HSE06 predicts that Al₂Ga₄SbPAs₄ (Cm, monoclinic) has a conduction-band effective mass of 0.10 m_0.